Within r²SCAN, Zr5Al3N (P6_3/mcm, no. 193) is found to have an interband ε2 (3 eV) of 13 and an interband ε2 (5 eV) of 7.5. Within r²SCAN, Y3Cu2Ga7 (R-3m, no. 166) is found to have an interband ε2 (0.5 eV) of 40, an interband ε2 (0.75 eV) of 27, an interband ε2 (1 eV) of 22, an interband ε2 (1.25 eV) of 28, an interband ε2 (1.5 eV) of 32 and an interband ε2 (2 eV) of 33. Within r²SCAN, YNiRu2Ga4 (R-3m, no. 166) is found to have an interband ε2 (0.5 eV) of 57, an interband ε2 (0.75 eV) of 36, an interband ε2 (1 eV) of 29, an interband ε2 (1.25 eV) of 28, an interband ε2 (1.5 eV) of 24 and an interband ε2 (2 eV) of 18. Sr3Au4Bi2 (C2/m, no. 12) was studied in r²SCAN+rVV10, where its interband ε2 (0.5 eV) equals 29, its interband ε2 (0.75 eV) equals 18, its interband ε2 (1 eV) equals 14, its interband ε2 (1.25 eV) equals 9.9, its interband ε2 (1.5 eV) equals 8.8 and its interband ε2 (2 eV) equals 20. Hf2InC (R3m, no. 160) was studied in r²SCAN, where its interband ε2 (0.5 eV) equals 37, its interband ε2 (0.75 eV) equals 29, its interband ε2 (1 eV) equals 29, its interband ε2 (1.25 eV) equals 20, its interband ε2 (1.5 eV) equals 15 and its interband ε2 (2 eV) equals 14. TbCu4Ag (F-43m, no. 216) was studied in r²SCAN, where its interband ε2 (0.5 eV) equals 165, its interband ε2 (0.75 eV) equals 54, its interband ε2 (1 eV) equals 23, its interband ε2 (1.25 eV) equals 9.2, its interband ε2 (1.5 eV) equals 10 and its interband ε2 (2 eV) equals 21. Within r²SCAN, TaIr5Ga4 (P4/mmm, no. 123) is found to have an interband ε2 (0.5 eV) of 40, an interband ε2 (0.75 eV) of 25, an interband ε2 (1 eV) of 20, an interband ε2 (1.25 eV) of 21, an interband ε2 (1.5 eV) of 24 and an interband ε2 (2 eV) of 15. Ni4Be3Si (R-3m, no. 166) was studied in r²SCAN, where its interband ε2 (0.5 eV) equals 72, its interband ε2 (0.75 eV) equals 29, its interband ε2 (1 eV) equals 15, its interband ε2 (1.25 eV) equals 12, its interband ε2 (1.5 eV) equals 10 and its interband ε2 (2 eV) equals 11. Within r²SCAN, LaY4P5 (Immm) is found to have an interband ε2 (0.5 eV) of 1.5, an interband ε2 (0.75 eV) of 5.3, an interband ε2 (1 eV) of 9.0, an interband ε2 (1.25 eV) of 9.2, an interband ε2 (1.5 eV) of 9.7 and an interband ε2 (2 eV) of 9.4. Within r²SCAN, Ti4Mo5 (C2/m, no. 12) is found to have an interband ε2 (3 eV) of 22 and an interband ε2 (5 eV) of 13. CaPtSn2 (Cmcm, no. 63) was studied in r²SCAN, where its interband ε2 (3 eV) equals 13 and its interband ε2 (5 eV) equals 6.6. Mg5Pd4In4 (I4/m, no. 87) was studied in r²SCAN, where its interband ε2 (3 eV) equals 7.9 and its interband ε2 (5 eV) equals 3.9. LaNiPtSn2 (P4/nmm, no. 129) was studied in r²SCAN, where its interband ε2 (3 eV) equals 10 and its interband ε2 (5 eV) equals 8.0. Within r²SCAN, Ti2Nb5Ru (Pbam) is found to have an interband ε2 (0.5 eV) of 131, an interband ε2 (0.75 eV) of 59, an interband ε2 (1 eV) of 41, an interband ε2 (1.25 eV) of 32, an interband ε2 (1.5 eV) of 27 and an interband ε2 (2 eV) of 24. TaNbSi2Sb2 (P4mm) was studied in r²SCAN, where its interband ε2 (0.5 eV) equals 14, its interband ε2 (0.75 eV) equals 14, its interband ε2 (1 eV) equals 14, its interband ε2 (1.25 eV) equals 14, its interband ε2 (1.5 eV) equals 15 and its interband ε2 (2 eV) equals 16. Within r²SCAN, Ni3Ge (I4/mmm, no. 139) is found to have an interband ε2 (3 eV) of 8.2 and an interband ε2 (5 eV) of 8.1.